First-principles data

- SrSn₀.₂₅Ti₀.₇₅O₃/Y₀.₅Bi₀.₅GaO₃ heterojunction (substrate: SrTiO₃(001)): a dielectric-dependent hybrid+SOC valence-band edge of SrSn₀.₂₅Ti₀.₇₅O₃ above that of Y₀.₅Bi₀.₅GaO₃ -0.917 eV, calculated band gap Eg of SrSn₀.₂₅Ti₀.₇₅O₃ 3.81 eV, calculated band gap Eg of Y₀.₅Bi₀.₅GaO₃ 4.24 eV
- K₀.₅Ag₀.₅NbO₃/SrSn₀.₂₅Ti₀.₇₅O₃ heterojunction (substrate: KTa₀.₅Sb₀.₅O₃(001)): a dielectric-dependent hybrid+SOC valence-band edge of K₀.₅Ag₀.₅NbO₃ above that of SrSn₀.₂₅Ti₀.₇₅O₃ 0.383 eV, calculated band gap Eg of K₀.₅Ag₀.₅NbO₃ 2.71 eV, calculated band gap Eg of SrSn₀.₂₅Ti₀.₇₅O₃ 3.74 eV
- β-Al0.5In0.5GaO3/β-AlIn0.5Ga0.5O3 on β-Al0.25In0.5Ga1.25O3(010): a dielectric-dependent hybrid+SOC (remark: this method failed a lab check: barrier for holes) valence-band edge of β-Al₀.₅In₀.₅GaO₃ above that of β-AlIn₀.₅Ga₀.₅O₃ 0.217 eV
- KTaO₃/La₀.₅Bi₀.₅Ga₀.₇₅Sc₀.₂₅O₃ heterojunction (substrate: AgNbO₃(001)): a dielectric-dependent hybrid+SOC valence-band edge of KTaO₃ above that of La₀.₅Bi₀.₅Ga₀.₇₅Sc₀.₂₅O₃ -0.743 eV, calculated band gap Eg of KTaO₃ 3.83 eV, calculated band gap Eg of La₀.₅Bi₀.₅Ga₀.₇₅Sc₀.₂₅O₃ 3.96 eV
- β-(Al₀.₇₅In₀.₂₅)₂O₃/β-AlGaO₃ heterojunction (substrate: β-Ga₂O₃(2̄01)): a dielectric-dependent hybrid+SOC (remark: this method failed a lab check: barrier for holes) valence-band edge of β-(Al0.75In0.25)2O3 above that of β-AlGaO3 0.129 eV
- β-(Al0.25Ga0.75)2O3/β-(Al0.375Ga0.625)2O3 heterojunction (substrate: β-(Al0.375Ga0.625)2O3(010)): a dielectric-dependent hybrid+SOC (remark: this method failed a lab check: barrier for holes) valence-band edge of β-(Al0.25Ga0.75)2O3 above that of β-(Al0.375Ga0.625)2O3 0.0505 eV
- HgMgSe (Hg fraction 0.25)/AlSb heterojunction (substrate: GaSb(110)): HSE06+SOC valence-band edge of Hg₀.₂₅Mg₀.₇₅Se above that of AlSb -1.73 eV, calculated band gap Eg of Hg₀.₂₅Mg₀.₇₅Se 2.00 eV, calculated band gap Eg of AlSb 1.43 eV
- AlGaN (Al fraction 0.1875)/InAlN (In fraction 0.25) heterojunction (substrate: Al₀.₁₈₇₅Ga₀.₈₁₂₅N(101̄0)): HSE06+SOC (remark: this method failed a lab check: barrier for holes) valence-band edge of Al₀.₁₈₇₅Ga₀.₈₁₂₅N above that of In₀.₂₅Al₀.₇₅N 0.193 eV